Calculated properties

formula	symmetry	theory	result
AgAuIn<sub>2</sub>	Amm2	r²SCAN	mean Bader basin volume (Ag) 20.3 Å³; mean Bader basin volume (Au) 23.8 Å³; mean Bader basin volume (In) 20.1 Å³
Zr4PS5	C2/m	r²SCAN	mean Bader basin volume (Zr) 13.0 Å³; mean Bader basin volume (P) 22.9 Å³; mean Bader basin volume (S) 27.4 Å³
PaAt<sub>4</sub>	C2/m	r2SCAN+rVV10	mean Bader basin volume (Pa) 23.6 Å³; mean Bader basin volume (At) 52.2 Å³
AuInAl	P4/nmm	r²SCAN	mean Bader basin volume (Au) 32.2 Å³; mean Bader basin volume (In) 21.3 Å³; mean Bader basin volume (Al) 8.3 Å³
C14H12ClNO3S	P-1	r2SCAN+rVV10	mean Bader basin volume (C) 10.5 Å³; mean Bader basin volume (H) 6.0 Å³; mean Bader basin volume (O) 17.5 Å³; mean Bader basin volume (N) 13.2 Å³; mean Bader basin volume (S) 5.7 Å³; mean Bader basin volume (Cl) 31.9 Å³
CdBiSb	P-1	r2SCAN+rVV10	mean Bader basin volume (Cd) 24.0 Å³; mean Bader basin volume (Bi) 32.0 Å³; mean Bader basin volume (Sb) 32.8 Å³
Ti<sub>13</sub>Ir<sub>8</sub>Al<sub>9</sub>	R3m	r²SCAN	mean Bader basin volume (Ti) 10.7 Å³; mean Bader basin volume (Ir) 32.2 Å³; mean Bader basin volume (Al) 7.6 Å³
C22H32N2NiO10	P1	r2SCAN+rVV10	mean Bader basin volume (N) 8.5 Å³; mean Bader basin volume (H) 5.2 Å³; mean Bader basin volume (Ni) 9.1 Å³; mean Bader basin volume (C) 8.9 Å³; mean Bader basin volume (O) 16.1 Å³
YSc<sub>6</sub>Zr	P-6m2	r²SCAN	mean Bader basin volume (Y) 30.1 Å³; mean Bader basin volume (Sc) 19.9 Å³; mean Bader basin volume (Zr) 52.8 Å³
VCoNiPt	Pmmm	r²SCAN	mean Bader basin volume (V) 9.2 Å³; mean Bader basin volume (Co) 11.3 Å³; mean Bader basin volume (Ni) 11.3 Å³; mean Bader basin volume (Pt) 17.9 Å³
Y<sub>2</sub>AgIn<sub>2</sub>	Amm2	r²SCAN	mean Bader basin volume (Y) 18.0 Å³; mean Bader basin volume (Ag) 25.8 Å³; mean Bader basin volume (In) 30.8 Å³
NiFeTeO6	P42nm	r2SCAN+U	mean Bader basin volume (Ni) 7.8 Å³; mean Bader basin volume (Fe) 7.3 Å³; mean Bader basin volume (Te) 8.6 Å³; mean Bader basin volume (O) 11.9 Å³
RhPt<sub>2</sub>Au	P4/mmm	r²SCAN	mean Bader basin volume (Rh) 13.4 Å³; mean Bader basin volume (Pt) 16.2 Å³; mean Bader basin volume (Au) 16.3 Å³
Pr<sub>8</sub>B<sub>7</sub>Cl<sub>7</sub>	P-1	r²SCAN	mean Bader basin volume (Pr) 22.0 Å³; mean Bader basin volume (B) 12.9 Å³; mean Bader basin volume (Cl) 27.4 Å³
NaRuO<sub>2</sub>	C2/m	r²SCAN	mean Bader basin volume (Na) 7.4 Å³; mean Bader basin volume (Ru) 12.3 Å³; mean Bader basin volume (O) 11.7 Å³
Hf<sub>3</sub>PdAu<sub>2</sub>Al<sub>3</sub>	P-62m	r²SCAN	mean Bader basin volume (Hf) 14.4 Å³; mean Bader basin volume (Pd) 29.7 Å³; mean Bader basin volume (Au) 30.2 Å³; mean Bader basin volume (Al) 9.1 Å³
Fr<sub>3</sub>TlCl<sub>4</sub>	P2/c	r2SCAN+rVV10	mean Bader basin volume (Fr) 44.3 Å³; mean Bader basin volume (Tl) 35.1 Å³; mean Bader basin volume (Cl) 37.8 Å³
AlTa3S6	P63/mcm	r²SCAN	mean Bader basin volume (Al) 4.6 Å³; mean Bader basin volume (Ta) 13.4 Å³; mean Bader basin volume (S) 21.5 Å³
Rb2UHfS6	R-3m	r2SCAN+rVV10	mean Bader basin volume (Rb) 28.0 Å³; mean Bader basin volume (U) 17.2 Å³; mean Bader basin volume (Hf) 12.2 Å³; mean Bader basin volume (S) 31.3 Å³
LaPdZn6	P4/mmm	r²SCAN	mean Bader basin volume (La) 23.2 Å³; mean Bader basin volume (Pd) 20.3 Å³; mean Bader basin volume (Zn) 17.3 Å³
Pt<sub>3</sub>GaO<sub>8</sub>	R-3m	r2SCAN+rVV10	mean Bader basin volume (Pt) 12.6 Å³; mean Bader basin volume (Ga) 7.6 Å³; mean Bader basin volume (O) 11.7 Å³
ZnV<sub>4</sub>(PO<sub>4</sub>)<sub>6</sub>	P-1	r2SCAN+U	mean Bader basin volume (Zn) 9.3 Å³; mean Bader basin volume (V) 6.9 Å³; mean Bader basin volume (P) 2.8 Å³; mean Bader basin volume (O) 14.1 Å³
Sc<sub>4</sub>Pt<sub>7</sub>Si<sub>2</sub>	Pbam	r²SCAN	mean Bader basin volume (Sc) 10.0 Å³; mean Bader basin volume (Pt) 21.5 Å³; mean Bader basin volume (Si) 10.0 Å³
Ce<sub>6</sub>O<sub>5</sub>N	C2/m	r²SCAN	mean Bader basin volume (Ce) 19.3 Å³; mean Bader basin volume (O) 12.2 Å³; mean Bader basin volume (N) 13.9 Å³